| formula | symmetry | system | theory | remark | result |
|---|---|---|---|---|---|
| rhombohedral ZnInGaO4 | R3m | S replacing O (SO), ordered configuration, O site (1 Ga, 3 Zn neighbors), charge state q = 0, n_def = 1 × 10²⁰ cm⁻³, direction-averaged | r2SCAN + T-matrix and Boltzmann transport | this method missed its lab check; the real, disordered material conducts heat much less well | phononic thermal conductivity k_ph at 200 K 36.1 W/m-K; phononic thermal conductivity k_ph at 400 K 15.6 W/m-K; phononic thermal conductivity k_ph at 600 K 10.1 W/m-K |
| free-standing (10-10) film of 4 cation layers cut from hexagonal (P-3m1) La2O3 | - | hkl relative to a 3.9 Å × 3.9 Å × 6.1 Å cell, unpassivated | r2SCAN+rVV10 | this method missed its lab check; it may have no barrier to the lower form; only metastable | percentage change from bulk in the separation of cation layers 1 and 2 (labelled from the surface whose vacuum level is higher) -1.6 %; percentage change from bulk in the separation of cation layers 2 and 3 (labelled from the surface whose vacuum level is higher) 2.1 %; percentage change from bulk in the separation of cation layers 3 and 4 (labelled from the surface whose vacuum level is higher) -1.6 % |
| adsorbed SiH4 on rutile TiO2(110) after chlorination to 2.6 terminal plus 2.6 bridging Cl per nm² | - | adsorbed without dissociation, 0.87/nm² | RPA+rSE@PBEsol//r2SCAN+rVV10 | not checked against measurements; depends on the slab's thickness; at best metastable, as a reacted form is lower in r2SCAN+rVV10 | adsorption energy, negative when adsorption is favourable -0.62 eV |
| gas-phase ligand-exchange reaction Al(CH3)2Cl + Al(C2H5)3 → Al(C2H5)(CH3)2 + Al(C2H5)2Cl | - | - | PBE0-D3(BJ)//ωB97X-D3(BJ) | not checked against measurements | 298 K reaction enthalpy -1.3 kJ/mol |
| [RuO(H2O)5]²⁺ in aqueous solution | - | S = 1 state in an octahedral environment | B3LYP-D4/C-PCM with no outer waters | - | Ru–O(oxo) bond distance 1.739 angstrom; d_min(Ru–OH2) 2.076 angstrom; maximum Ru–O(water) bond length 2.196 angstrom |
| chlorinated (-111) facet of m-HfO2 carrying 9.2 Cl per square nanometre | - | reaction Hf* + NH3(g) → Hf(NH3)* at a top Hf atom (originally bonded to 4 O and 3 Cl), 1.31 nm² supercell | rev-vdW-DF2//r2SCAN+rVV10 | not checked against measurements; includes the strain of a crowded layer; may include a rearrangement of the surface | reaction energy of the ligand's uptake -1.80 eV |
| low quartz (SiO2) | - | P-Sn pair (PSi–SnSi), q = +1 | r²SCAN | - | Si Bader charge (one atom, 4.6 Å from the defect center) 3.22 e; O Bader charge (one atom, 5.0 Å from the defect center) -1.62 e |
| amorphous In-Ga-Zn-O (In:Ga:Zn = 2:1:2) | - | O atom (bonded to 3 Zn at 1.93 to 1.97 Å), melt-quench model no. 4, without defects | r²SCAN | such values missed their lab check; a learned potential made the glass | ¹⁷O quadrupolar coupling constant C_Q 3.79 MHz; asymmetry η_Q of the quadrupole coupling tensor 0.52 |
| clean Si(111)-2×2 with adatoms | - | band of the antisymmetric deformation of SiH3 bonded to Si (2 modes per cell) at the reacting site after the step SiH4(g) → SiH3* + H* (at an adatom and the nearest rest atom (bare Si and bare Si)), 1.5 nm² surface cell | rev-vdW-DF2 | the product may have lower forms | intensity-weighted mean harmonic frequency 901 cm⁻¹ |
| surface reaction Si2H6* → SiH3SiH2* + H* over Rh(111) in the presence of 1.9 adsorbed acac groups per nm² | - | 1.57 nm² cell, acac: acetylacetonate | harmonic transition-state theory on rev-vdW-DF2 | this method missed its lab check on clean surfaces' barriers; a bond is so stretched that an adsorbate may be little more than its pieces; an adsorbed state may be short-lived; the saddle is mainly another motion than the bond's breaking | log10 of the backward rate constant in site⁻¹ s⁻¹ at 300 °C and unit coverages -27.7 |
| gaseous SnH2(OMe) | - | name: dihydrido(methoxo)tin | ωB97M-V//ωB97X-D3(BJ) | - | Sn 5p character of the added electron's orbital in the geometry-optimised anion 60 %; Sn 5s character of the added electron's orbital in the geometry-optimised anion 22 %; H 1s character of the added electron's orbital in the geometry-optimised anion 15 %; rms radius of the anion orbital holding the extra electron after geometry relaxation 1.9 angstrom |
| CH2NH surface species on an Al3Ti(110) slab with aluminum termination | - | - | rev-vdW-DF2 | - | vibrational zero-point energy change accompanying adsorption 0.07 eV; adsorption-induced work function change at a coverage of one adsorbate per 1.4 nm² -0.13 eV; highest unscaled harmonic adsorbate frequency ω_max 3307 cm⁻¹ |
| the aqueous oxidation of the Si-Si bond of SiH-Si across the dimer of a nine-atom cage cut from Si(100) and capped with H (a cluster model of silicon) by H2O2 | - | 3 further explicit waters, etchant at 1 mol/L, multistep oxidation | LC-ωPBE-D3(BJ)/SMD//B3LYP-D4 | this method missed its lab check; in ωB97M-V/SMD it lies below a neighboring minimum, so is no barrier from that side | ΔG_TS1 vs. isolated reactants (Si–O bond making plus 2 H transfers, T = 25 °C) 112.5 kJ/mol |
| Cu2O(100) with 5.6 bridging OH per nm² (a model of copper's native oxide) | - | reaction [C4H9O3P]H* + MoCl5 → [C4H9O3P]MoCl4* + HCl at a full inhibitor layer of butylphosphonic acid (bound by BuPO3H2 + OH* → PC4H10O3* + H2O; 5.6 per nm²), 1.43 nm² cell, gas at 10 Pa | transition-state theory on HSE06-D3(BJ)//r2SCAN+rVV10 | not checked against measurements; from a constrained structure, not a true saddle; its electronic state is in doubt; the adsorbed precursor is ionized, so this holds only at about one per cell; with estimated vibrations | Arrhenius E_a of the reaction from the adsorbed state at 400 °C 4.75 eV; log10 of the first-order rate constant for reaction of the adsorbed species, in s⁻¹, at 400 °C -22.5 |
| bare (0001)-oriented cobalt surface | - | surface Co atom (bonded to 9 Co, and to Al of the adsorbate; level with the adsorbate-free surface's top heavy atom; one of 3 alike) beside reacted AlEt3 (split into C4H10Al (on Co) and C2H5 (on Co)), adsorption density 1.19 nm⁻² | r2SCAN ΔSCF on r2SCAN+rVV10 geometries | its lab check passed, but had no case like this; other products may be lower; about the mean of a spin-split line | ΔE_B(Co 2p3/2) relative to the substrate line -0.05 eV; initial-state part of BE(Co 2p3/2) − BE(substrate Co 2p3/2) -0.12 eV; final-state (screening) contribution to the Co 2p3/2 binding energy shift from the substrate line 0.07 eV |
| the reaction Ni(CH2CHCH2)Cp(g) + 2 SiH3Cl(g) → NiSi2(s) + 4 C2H2(g) + 3 H2(g) + 2 HCl(g) | - | - | ωB97M-V with measured sublimation enthalpies and rev-vdW-DF2's formation energy of the solid | this method missed its lab check | Δ_rH(298 K) 6.89 eV |
| polar o-phase (Pca21) ZrO2 (111) film with 4 layers of metal ions and vacuum on both sides | - | polarization along c, per 46 Å² cell: 4 H2O on each side, 1 H⁺ removed from the positive side and added to the negative side | r2SCAN+rVV10 | not checked against measurements; some molecules are loosely bound and turn easily; sensitive to the arrangement of H | vacuum level offset ΔE_vac (positive polar face minus negative polar face) 0.79 eV; IE shift vs. bare film (from bulk E_v, avg. of both faces) -1.55 eV |
| on Mo(111), the step Mo(CH3C(O)CHC(CH2)O)(a) → Mo(a) + CH3C(O)CHC(CH2)O(a) | - | - | harmonic transition-state theory on RPBE//rev-vdW-DF2 | the barrier may be far too high, as the path may not begin at the reactant's lowest pose | log10 of the forward rate constant in s⁻¹ at 200 °C 10.1; log10 of the forward rate constant in s⁻¹ at 300 °C 10.7; log10 of the forward rate constant in s⁻¹ at 400 °C 11.1; log10 of the backward rate constant in site⁻¹ s⁻¹ at 300 °C and unit coverages 10.3 |
| amorphous In-Ga-Zn-O (In:Ga:Zn = 5:1:3) | - | O atom (neighbours In at 2.07 Å (which has 5 O), In at 2.12 Å (6 O), In at 2.23 Å (5 O), In at 2.28 Å (5 O); 2.43 Å from the defect) at an O vacancy (charge +2; the missing O was bonded to 3 In; nearest metals In at 2.1 Å, In at 2.4 Å, In at 2.5 Å, Ga at 3.1 Å and Zn at 3.5 Å) | r2SCAN ΔSCF | not checked against measurements; a learned potential made the glass; without the cell's charged background, about 0.2 eV higher per unit of positive charge | XPS chemical shift ΔE_b of the O 1s level relative to its mean in the defect-free film 0.28 eV |
| Si3N4/Al0.25Ga0.75N (polar faces) | - | N atom (bonded to 3 Si at 1.61 to 1.73 Å; 3.4 Å from the defect's centre; 5.6 Å into the amorphous Si3N4 from the interface at the N face (000-1) of Al0.25Ga0.75N) at an N vacancy (charge 0; spin moment 1 μB; 3.4 Å into the amorphous Si3N4 from the interface at the metal face (0001) of Al0.25Ga0.75N) in a stack | PBEsol ΔSCF on HSE06 geometries | atoms' shifts narrowly missed their lab check; one small model of the interface; the mean of any spin-split line | N 1s core-level shift relative to the same atom in the defect-free structure -0.54 eV |
| GeAsSe | Pnna | interstitial Co | G₀W₀@r2SCAN + r2SCAN+rVV10 relaxation energies | a lower state may be missing; less sure for a partly filled d or f shell; a charge may not be stable; not converged with the cell's size; not checked against measurements | acceptor ionization energy (0/-) 1.90 eV |
| Mg and Ta co-doped wurtzite AlN (8.33% and 4.17% of cation sites, respectively) | - | 0 GPa, Al42Mg4Ta2N48 quasirandom supercell, single configuration, one polar domain | HSE06 | not checked against measurements | elastic tensor component C11 370 GPa; elastic tensor component C12 137 GPa; elastic tensor component C13 114 GPa; elastic tensor component C33 323 GPa; elastic tensor component C44 114 GPa |
| Dy-substituted AlN in the rocksalt structure (Dy cation-site fraction 33.3%) | - | fully relaxed Al32Dy16N48 supercell, one special quasi-random structure | r2SCAN+rVV10 | - | mean Al charge state from Bader partitioning, positive for electron loss 2.49 e; mean Dy charge state from Bader partitioning, positive for electron loss 1.90 e; mean N charge state from Bader partitioning, positive for electron loss -2.29 e |
| gas-phase ion-pair formation e⁻ + HfMeCl → HfCl⁺ + CH3⁻ + e⁻ | - | - | ωB97M-V//ωB97X-D3(BJ) | not checked against measurements; spin-contaminated | thermochemical reaction threshold ΔE(0 K) 10.00 eV |
| wurtzite ZnO with Na on 4.17% of the cation sites and B on 4.17% of the cation sites | - | stress-free, one quasi-random Zn44Na2B2O48 cell | r2SCAN+rVV10 | this method missed its lab check | high-frequency dielectric constant perpendicular to the c axis 4.23; extraordinary component of the high-frequency dielectric tensor, E ∥ c 4.29 |
| single Ru adatom on the W_0.75Au_0.25 top layer of W(110) | - | - | r2SCAN+rVV10 | the adatom is metastable, as it's lower once it enters or rearranges the surface; the added element's arrangement is assumed | d(ad–W), shortest, most stable site 2.41 angstrom; height h at the preferred adsorption site, above the top atom of the clean surface 1.38 angstrom; q_Bader at the most stable adsorption site -0.52 e; absolute Hirshfeld spin moment of the adatom at its most stable site 0.00 μ_B |
| hafnon (HfSiO4) | - | P replacing Si (PSi), charge -2, spin 1/2, about C1 symmetry, nucleus: O with 1 Si at 1.67 Å and 2 Hf at 2.10 to 2.12 Å, 2.72 Å from the atom with the most spin | DD-PBE0 on HSE06 geometries | this charge is never the stable one | isotropic part of the ¹⁷O hyperfine tensor -17.5 MHz; electron–nuclear dipolar coupling constant T for ¹⁷O (A∥ = A_iso + 2T) -1.99 MHz; C_Q(¹⁷O) -2.36 MHz; integrated spin magnetization in the atom's Voronoi volume 0.014 electrons |
| TiN (100), bare | - | bis(ethylbenzene)molybdenum adsorbed on a full inhibitor layer of butanethiol (bound by BuSH → C4H9S* + ½ H2; 5.6 per nm²), surface cell area 1.78 nm² | optB88-vdW//r2SCAN+rVV10 | not checked against measurements; a structure isn't fully relaxed; its electronic state is in doubt; the reference layer relaxed to a lower form | energy of molecular adsorption, with negative values meaning bound -0.81 eV |
| fluorinated wurtzite ZnO(10-10) with 11.9 F/nm² | - | top Zn atom (originally bonded to 4 F and 1 O), 1.34 nm² supercell | r2SCAN+rVV10 | the surface is metastable, as it has a lower form | Zn Bader charge 1.46 e; d_min(Zn–surface) 1.92 angstrom |
| an extra Al atom in amorphous ZrSiO4 | - | charge +1, mean over cells | PBEsol on r2SCAN geometries | not checked against measurements; a learned potential made the glass; charge or spin leaves the guest in some cells; an electronic state is unsure | barrier for 10 Å migration out of its deepest site 3.40 eV |
| Al | Fm-3m | Cu on Al's site at the 1/2⟨110⟩ edge dislocation, Burgers vector 1/2⟨110⟩, line along ⟨112⟩, glide plane (111), one defect per 9.8 Å of line | GGA-PBEsol | - | nearest-neighbor distance of Cu at the dislocation core 2.6 angstrom; net charge of Cu at the dislocation core from Löwdin population analysis 0.82 e; separation between the most favourable binding site and the centre of the dislocation core 3.6 angstrom; ΔV/V (Voronoi) of its most favorable site in the clean core -2.0 % |
| β-Si3N4(0001) with 6.0 × 10¹⁴ cm⁻² OH and 6.0 × 10¹⁴ cm⁻² NH | - | reaction Ru(tmm)(CO)3 → Ru(tmm)(CO)2* + CO (Ru(tmm)(CO)3 = tricarbonyl(trimethylenemethane)ruthenium) at a full inhibitor layer of (dimethylamino)trimethylsilane (bound by SiMe3(NMe2) + H* → SiC3H9* + C2H7N; 2.0 per nm²), less one molecule per cell,, 1.50 nm² periodic slab, gas held at 10 Pa | transition-state theory on optB88-vdW//r2SCAN+rVV10 | not checked against measurements; the slab has a lower form; with estimated vibrations | Arrhenius activation energy for desorption of the gaseous product at 250 °C 0.18 eV; log10 of the rate coefficient for desorption of the gaseous product in s⁻¹ at 250 °C 11.8 |